Simulation summary

Crystal	Space group	Method	ε∞	Lattice contribution to the static dielectric constant	Index of refraction (n)	Birefringence Δn	sub-bandgap reflectance	Electronic polarizability volume [Å³ per formula unit]
C1 Dy2 N2 O2	P-3m1	DFT-r2SCAN	3.83	6.97	1.96	0.289	0.105	11.2